First-principles data

[mBJ] Ca3TeSe2 (space group Immm): calculated E_g (mBJ) = 2.34 eV